First-principles data

Task: estimate the optB88-vdW result for Cd1 Hg1 Te4 Zn2 (space group Pm, No. 6) (remark: doubtful: it includes the strain energy of another functional's geometry).
Answer: mixing energy relative to HgZn3Te4 and HgCd3Te4 in the Pmm2 structure 2.977 meV atom⁻¹